{"formula": "α-cristobalite SiO2(101) with 4.9 single silanols per nm²", "case": "reaction O-Mn(iPr-amd)* + H2O → O-Mn(OH)* + HiPr-amd (co-reactant's ligand exchange; following O-H* + Mn(iPr-amd)2 → O-Mn(iPr-amd)* + HiPr-amd; the grafted Mn is bonded to one O and one OH of the surface; iPr-amd = N,N'-diisopropylacetamidinato), 1.63 nm² cell", "xc": "rev-vdW-DF2//r2SCAN+rVV10", "remark": "r2SCAN+rVV10 missed its lab check on barriers; a higher saddle may lie on the way; a lower path may exist; the saddle may be that of another motion", "activation barrier (from the adsorbed state) [eV]": 0.66, "transition-state energy (relative to the separated reactants) [eV]": -0.12, "reverse barrier (from the adsorbed products) [eV]": 0.88, "overall barrier (largest rise from any state to a later one, desorption included) [eV]": 1.58}